Calculated properties

The band of the torsion of OH bonded to Si (mixed with the C-C stretch of CH3 bonded to C; N-Si stretch of SiH2 bonded to N and O; the higher in wavenumber of 2 such; one mode per cell) at the reacting site after the step O-SiMe3* + SiH2(NEt2)2 → O-SiH2(NEt2)* + SiMe3(NEt2) (earlier: SiMe3(NMe2) binds at O-H and loses NMe2 as HNMe2) on α-cristobalite SiO2(101) with a single-silanol density of 4.9 nm⁻² (in-plane cell area of 1.6 nm²) was studied in r²SCAN+rVV10 (remark: not checked against measurements; the product may have lower forms), where its infrared intensity (per cell, field normal to the surface) equals 13 km/mol.